Simulation summary

Calculations on Tl₅US₅ in C2/m with r²SCAN+rVV10 yield a number of 3p electrons per sulfur atom in filled states of 4.5 and a normalized first moment of the occupied S 3p projected density of states about the VBM of -1.97 eV.

With r²SCAN+rVV10, we obtain for Na₃Pb₂PaTe₆ in C2/m a number of 6s electrons per lead atom in filled states of 2.0, a normalized first moment of the occupied Pb 6s projected density of states about the VBM of -7.08 eV, a number of 6p electrons per lead atom in filled states of 1.8, a number of 6d electrons per protactinium atom in filled states of 2.8, a number of 5f electrons per protactinium atom in filled states of 1.7 and a normalized first moment of the occupied Pa 5f projected density of states about the VBM of -0.89 eV.

Calculations on K₂URuO₆ in Fm3̄m with DFT (r2SCAN) yield a number of 3p electrons per potassium atom in filled states of 5.9, a DOS-weighted average of E − E_F over occupied K 3p states of -13.14 eV, a number of 6d electrons per uranium atom in filled states of 1.7, a DOS-weighted average of E − E_F over occupied U 6d states of -4.81 eV, a number of 5f electrons per uranium atom in filled states of 2.5 and a DOS-weighted average of E − E_F over occupied U 5f states of -3.59 eV.

Calculations on V₄AuGaC₂ in P6̄m2 with DFT (r2SCAN) yield a number of 3d electrons per vanadium atom in filled states of 3.9, a DOS-weighted average of E − E_F over occupied V 3d states of -2.64 eV, a number of 5d electrons per gold atom in filled states of 9.6, a DOS-weighted average of E − E_F over occupied Au 5d states of -5.07 eV, a number of 4s electrons per gallium atom in filled states of 1.2 and a DOS-weighted average of E − E_F over occupied Ga 4s states of -6.60 eV.

With DFT (r2SCAN), we obtain for Y₆AuIn₅ in Cmmm a number of 4d electrons per yttrium atom in filled states of 2.1, a DOS-weighted average of E − E_F over occupied Y 4d states of -2.11 eV, a number of 5d electrons per gold atom in filled states of 9.6, a DOS-weighted average of E − E_F over occupied Au 5d states of -4.71 eV, a number of 5s electrons per indium atom in filled states of 1.2 and a DOS-weighted average of E − E_F over occupied In 5s states of -5.91 eV.

With r²SCAN+rVV10, we obtain for Sr6Bi2NS in Fm-3m a number of 3p electrons per sulfur atom in filled states of 5.4 and a DOS-weighted average of E − E_F over occupied S 3p states of -5.22 eV.

With DFT (r2SCAN), we obtain for MgIn2Ga4 in Cmmm a number of 5s electrons per indium atom in filled states of 1.2, a DOS-weighted average of E − E_F over occupied In 5s states of -4.75 eV, a number of 5p electrons per indium atom in filled states of 1.7, a DOS-weighted average of E − E_F over occupied In 5p states of -3.61 eV, a number of 4s electrons per gallium atom in filled states of 1.3 and a DOS-weighted average of E − E_F over occupied Ga 4s states of -5.55 eV.

Calculations on CsRbMn2Cl6 in P63/mmc with r²SCAN+U+rVV10 yield a number of 3p electrons per chlorine atom in filled states of 5.7 and a normalized first moment of the occupied Cl 3p projected density of states about the VBM of -2.04 eV.